Simulation summary

At the ωB97M-V//ωB97X-D3(BJ) level, gaseous Cr(C2Me2)(CO)3 (name: (2-butyne)tricarbonylchromium) (remark: not checked against measurements; a ground state's spin is unsure) shows an adiabatic ionization energy of 6.12 eV. At the ωB97M-V//ωB97X-D3(BJ) level, gaseous NbF4(NEtMe) (name: (ethylmethylamido)tetrafluoroniobium) (remark: not checked against measurements; the ion is at best metastable) shows an adiabatic ionization energy of 8.73 eV. According to r²SCAN-D4//ωB97X-D3(BJ), gaseous BMe2(NiPr2) (name: (diisopropylamino)dimethylborane) (remark: not checked against measurements) has an adiabatic ionization energy of 7.55 eV. According to ωB97M-V//ωB97X-D3(BJ), gaseous Cu(nacnac)(OH2) (name: aqua(N,N'-dimethyl-2,4-pentanediiminato)copper) (remark: not checked against measurements; a structure keeps a stray imaginary mode) has an adiabatic ionization energy of 6.06 eV. According to ωB97M-V//ωB97X-D3(BJ), gaseous MnCp(NH3) (name: ammine(cyclopentadienyl)manganese) (remark: not checked against measurements) has an adiabatic ionization energy of 4.99 eV. At the r²SCAN-D4//ωB97X-D3(BJ) level, gaseous [ZnBr2]2 (name: zinc dibromide dimer) (remark: not checked against measurements; this method's vertical and adiabatic electronic energies are in an impossible order, so at least one is poor) shows an adiabatic ionization energy of 9.92 eV. At the ωB97M-V//ωB97X-D3(BJ) level, gaseous Zr(OMe)4(NHMe2) (name: (dimethylamine)tetramethoxozirconium) (remark: not checked against measurements; DFT may falsely share the charge between the ion's pieces) shows an adiabatic ionization energy (the cation is in loosely held pieces) of 7.77 eV. At the ωB97M-V//ωB97X-D3(BJ) level, gaseous MoCl3(thf)2 (name: trichlorobis(tetrahydrofuran)molybdenum) (remark: not checked against measurements) shows an adiabatic ionization energy of 6.39 eV. According to CCSD(T)//ωB97X-D3(BJ), gaseous TeH(NHtBu) (name: (tert-butylamido)hydridotellurium) (remark: not checked against measurements; the ion is at best metastable) has an adiabatic ionization energy of 7.56 eV. According to ωB97M-V//ωB97X-D3(BJ), gaseous Ti(OMe)2(OSiMe3) (name: dimethoxo(trimethylsiloxo)titanium) (remark: not checked against measurements) has an adiabatic ionization energy of 6.71 eV. According to ωB97M-V//ωB97X-D3(BJ), gaseous BH2(NiPr2) (name: (diisopropylamino)borane) (remark: not checked against measurements) has an adiabatic ionization energy of 8.62 eV. At the ωB97M-V//ωB97X-D3(BJ) level, gaseous ScH(NMe2) (name: (dimethylamido)hydridoscandium) (remark: not checked against measurements) shows an adiabatic ionization energy of 5.79 eV.